{"compound": "AsS₂Y₃", "space_group": "P3̄m1", "method": "vdW-DF2", "remark": "doubtful: it includes the strain energy of another functional's geometry", "formation energy [eV per atom]": -1.97}